| crystal | system | theory | remark | result |
|---|---|---|---|---|
| adsorbed cyclo-CH(O)CHCHCHCHCH on the (100) surface of iridium | - | optB88-vdW//rev-vdW-DF2 | the same calculation in rev-vdW-DF2 missed its lab check | ΔEf (vs. H2O(g), CH4(g), H2(g)) 4.80 eV |
| N on Si's site near the interface of pseudomorphic Si0.75Ge0.25 on Si(001) | 2.4 Å into the Si0.75Ge0.25 from interface 1, at a site bonded to 4 Si, Fermi level at the VBM of Si0.75Ge0.25, against N2 molecules and Si | HISS | one site in one model; not checked against measurements | formation energy for a defect charge of +1 1.66 eV; formation energy for a defect charge of 0 1.84 eV; formation energy for a defect charge of -1 2.73 eV |
| Cl interstitial in amorphous In-Ga-Zn-O (In:Ga:Zn = 5:1:6) | at a site where it rests at charge -1 as a chloride ion, with Cl bonded to Zn at 2.45 Å, Zn at 2.53 Å, In at 2.63 Å, In at 2.75 Å, Fermi level at the conduction band minimum, against ½Cl2 | HSE06 | a learned potential made the glass; not checked against measurements; one site in one model | energy of formation for charge state -1 -0.06 eV |
| Hf/N-terminated HfN(100) surface with adsorbed CpHf(N(CH3)2)3 | - | r²SCAN+rVV10//rev-vdW-DF2 | the same calculation in rev-vdW-DF2 missed its lab check; some starts fell apart, so it may be short-lived | energy of formation from gaseous Hf(N(CH3)2)3Cp -2.99 eV; ΔEf [Hf(s), CH4(g), NH3(g), H2(g) reference] 7.38 eV |
| near-interface Zn_Hf in an a-HfO2/a-InGa3Zn2O8 stack | 2.5 Å from interface 2 into the amorphous HfO2 layer, 6 O neighbours, Fermi level at the valence-band maximum of amorphous InGa3Zn2O8, elemental references hcp Zn and hcp Hf | r²SCAN | one site in one model; includes a wider rearrangement of the stack; not checked against measurements | formation energy for a defect charge of +3 7.57 eV; formation energy for a defect charge of +2 7.73 eV; formation energy for a defect charge of +1 8.40 eV |
| an interstitial N2 molecule in amorphous Ga-Zn oxide (Ga:Zn = 1:1) | at a site beside a void where it rests at charge 0 as an N2 molecule, with N bonded to Zn at 2.33 Å, and N bonded to no metal, Fermi level at the conduction band minimum, against N2 gas | DD-PBE0 | a learned potential made the glass; not checked against measurements; without dispersion; one site in one model | energy of formation for charge state 0 1.12 eV |
| Ni(CH2CHCH2)Cp adsorbed on Ni-terminated δ-Ni2Si(100) (axes b < a < c) precovered with 13.4 Si per nm² | surface cell area 1.05 nm² | RPBE//rev-vdW-DF2 | the same calculation in rev-vdW-DF2 missed its lab check on clean surfaces | ΔE_form vs. gas-phase CpNi(CH2CHCH2) -0.98 eV |
| SiH3 adsorbed on Si-terminated PtSi(011) (axes b < a < c) precovered with 3.8 CH3 per nm² | surface cell area 1.58 nm² | optB88-vdW//rev-vdW-DF2 | the same calculation in rev-vdW-DF2 missed its lab check on clean surfaces | energy of formation from SiH4(g) and H2(g) -0.88 eV; weakening of adsorption relative to the clean surface (positive if weaker) 0.03 eV |
| O_N centre near the interface of Al2O3-capped GaN(0001) | 3.5 Å into the GaN from interface 2, the N face, (000-1), of GaN against Al2O3, at a site bonded to 4 Ga, Fermi level at the VBM of GaN, against O2 molecules and N2 molecules | HSE06 | one site in one model; not checked against measurements | formation energy for a defect charge of +1 -4.19 eV |
| adsorbed SiH2CH3 on iPr-dad-precovered (0.6 nm⁻²) Co/Si-terminated CoSi(100) | 1.56 nm² cell, iPr-dad: 1,4-diisopropyl-1,4-diazabutadiene | RPBE//rev-vdW-DF2 | the same calculation in rev-vdW-DF2 missed its lab check on clean surfaces | ΔEf (vs. CH4(g), SiH4(g), H2(g)) -0.28 eV |
| O vacancy near the interface in Hf0.5Zr0.5O2/SiO2/Si(001) | 2.7 Å into the amorphous SiO2 from interface 2, the first interface of SiO2 with Hf0.5Zr0.5O2, at a site bonded to 2 Si, Fermi level at the VBM of Si, against O2 molecules | HSE06 | one site in one model; not checked against measurements | formation energy for a defect charge of 0 5.30 eV |
| silicon vacancy near the interface of SiO2 with the two polar faces of 4H-SiC in model 4 | 1.3 Å into the 4H-SiC from interface 2, the C face, (000-1), of 4H-SiC against SiO2, at a site bonded to 4 C, Fermi level at the VBM of 4H-SiC, against Si | HSE06 | one site in one model; the defect moves or rebonds away from this site; includes a wider rearrangement of the stack; not converged with the cell's size; not checked against measurements | formation energy for a defect charge of +1 1.45 eV |